Computed values

When an O atom (bonded to S, and to Hf of the surface) of intact adsorbed SO2 on amorphous HfO2 with 6.7 OH per nm² (coverage 0.84 per nm²) is calculated with r2SCAN ΔSCF on r2SCAN+rVV10 geometries (remark: its lab check passed, but had no case like this; one small patch, and a learned potential made the glass), the O 1s core-level binding energy (CLBE, from the surface's pre-adsorption vacuum level, aligned to one measured peak) is 535.65 eV, the O 1s chemical shift referenced to the substrate's own O 1s line is 1.30 eV, the initial-state contribution to the O 1s core-level shift relative to the substrate peak is 0.55 eV and the core-hole screening contribution to the O 1s BE shift relative to the substrate signal is 0.75 eV.